Computed values

Q: What does PBEsol give for Si: silicon with 4 C added, structure cf48ba?
A: The energy relative to the initial configuration is 0.87 eV.